Calculated properties

[r2SCAN] ordered Ga0.8Al0.2P0.6As0.4 in R3m, rhombohedral, Cd substitutional on Ga (site 1 of 4), substituted fraction x = 1/16: lattice constant a = 3.919 Å, lattice constant c = 48.43 Å, mean distance from the doped site to its 4 nearest neighbours = 2.552 Å, change in volume per atom = 0.954 %
[rVV10] TlHCl2 in P21/m, sheet, 3 layers: theoretical band gap = 3.24 eV